First-principles data

Au [Fm-3m], O migration by the interstitial mechanism, under 1 bar each of H2O and H2, as if the solution stayed dilute and no compound formed by r²SCAN+rVV10 + harmonic transition-state theory on rescaled r²SCAN geometries and vibrations (remark: the same calculation in r2SCAN missed its lab check on diffusivities) → log10 P (permeability in atoms/m/s, T = 100 °C) -33.1, log10 P (permeability in atoms/m/s, T = 400 °C) -9.0, log10 P (permeability in atoms/m/s, T = 800 °C) 2.3
TiN [#225], migration of the O interstitial, P_O2 = 1 bar, hypothetical dilute solution with compound formation suppressed by PBEsol + harmonic transition-state theory on rescaled r²SCAN geometries and vibrations (remark: not checked against measurements) → log10 P (permeability in atoms/m/s, T = 100 °C) -28.0, log10 P (permeability in atoms/m/s, T = 400 °C) -7.7, log10 P (permeability in atoms/m/s, T = 800 °C) 1.9
Al [#225], migration of the H interstitial, without tunneling correction, p(H2) = 1 bar, dilute limit assumed, compound formation ignored by PBEsol + harmonic transition-state theory on rescaled r²SCAN geometries and vibrations (remark: the same calculation in r2SCAN missed its lab check on activation energies) → log10 P (permeability in atoms/m/s, T = 100 °C) 8.0, log10 P (permeability in atoms/m/s, T = 400 °C) 13.1, log10 P (permeability in atoms/m/s, T = 800 °C) 15.5
TiSi2 [#70], migration of the S interstitial, in its equilibrium configuration S kicks out a host Si and occupies its site, along the fastest diffusion direction [001] (a shortest, c longest), S2 pressure of 1 bar, assuming a dilute solution and no compound formation by PBEsol + harmonic transition-state theory on rescaled r²SCAN geometries and vibrations (remark: not checked against measurements) → log10 P (permeability in atoms/m/s, T = 100 °C) -16.5, log10 P (permeability in atoms/m/s, T = 400 °C) -1.2, log10 P (permeability in atoms/m/s, T = 800 °C) 5.9
NiAl [#221], migration of the C interstitial, P_CH4 = P_H2 = 1 bar, hypothetical dilute solution with compound formation suppressed by r²SCAN + harmonic transition-state theory (remark: not checked against measurements) → log10 P (permeability in atoms/m/s, T = 100 °C) -32.6, log10 P (permeability in atoms/m/s, T = 400 °C) -5.7, log10 P (permeability in atoms/m/s, T = 800 °C) 7.1
ScAl [#221], migration of the F interstitial, P_F2 = 1 bar, hypothetical dilute solution with compound formation suppressed by r²SCAN + harmonic transition-state theory (remark: not checked against measurements; beyond the dilute limit, so only a formal value) → log10 P (permeability in atoms/m/s, T = 100 °C) 45.9, log10 P (permeability in atoms/m/s, T = 400 °C) 33.6, log10 P (permeability in atoms/m/s, T = 800 °C) 28.0
TiAlN2 [#141], migration of the H interstitial, in the (001) plane, along the overall fastest direction, excluding tunneling, 1 bar H2 atmosphere, hypothetical dilute solution without compound formation by RPBE + harmonic transition-state theory on rescaled r²SCAN geometries and vibrations (remark: not checked against measurements) → log10 P (permeability in atoms/m/s, T = 100 °C) -19.4, log10 P (permeability in atoms/m/s, T = 400 °C) -2.2, log10 P (permeability in atoms/m/s, T = 800 °C) 5.8
W [#229], migration of the O interstitial, P_O2 = 1 bar, hypothetical dilute solution with compound formation suppressed by RPBE + harmonic transition-state theory on rescaled r²SCAN geometries and vibrations (remark: the same calculation in r2SCAN missed its lab check on diffusivities) → log10 P (permeability in atoms/m/s, T = 100 °C) -1.4, log10 P (permeability in atoms/m/s, T = 400 °C) 7.1, log10 P (permeability in atoms/m/s, T = 800 °C) 11.1
Os [#194], migration of the H interstitial, over-barrier hopping only, along [001], where transport is fastest, 1 bar H2 atmosphere, treated as an ideal dilute solution without compound formation by r²SCAN+rVV10 + harmonic transition-state theory on rescaled r²SCAN geometries and vibrations (remark: the same calculation in r2SCAN missed its lab check on activation energies) → log10 P (permeability in atoms/m/s, T = 100 °C) 0.2, log10 P (permeability in atoms/m/s, T = 400 °C) 8.7, log10 P (permeability in atoms/m/s, T = 800 °C) 12.6
MoC [#187], migration of the H interstitial, over-barrier hopping only, along [001], where transport is fastest, 1 bar H2 atmosphere, treated as an ideal dilute solution without compound formation by r²SCAN+rVV10 + harmonic transition-state theory on rescaled r²SCAN geometries and vibrations (remark: not checked against measurements; the barrier along one axis is at rougher settings; one hop wasn't confirmed by a DFT saddle, so a barrier may be higher) → log10 P (permeability in atoms/m/s, T = 100 °C) 5.4, log10 P (permeability in atoms/m/s, T = 400 °C) 11.7, log10 P (permeability in atoms/m/s, T = 800 °C) 14.6
TaN [#187], migration of the F interstitial, along the fastest direction [001], p(F2) = 1 bar, assuming a dilute solution and no compound formation by PBEsol + harmonic transition-state theory on rescaled r²SCAN geometries and vibrations (remark: not checked against measurements; a lower path may have been missed) → log10 P (permeability in atoms/m/s, T = 100 °C) -43.7, log10 P (permeability in atoms/m/s, T = 400 °C) -16.3, log10 P (permeability in atoms/m/s, T = 800 °C) -3.5
Ru [#194], migration of the F interstitial, parallel to [001], where diffusion is fastest, HF and H2 partial pressures of 1 bar each, dilute-solution approximation, ignoring compound formation by r²SCAN + harmonic transition-state theory (remark: not checked against measurements; reaching this path from the most stable site may cost more) → log10 P (permeability in atoms/m/s, T = 100 °C) -70.0, log10 P (permeability in atoms/m/s, T = 400 °C) -31.1, log10 P (permeability in atoms/m/s, T = 800 °C) -13.0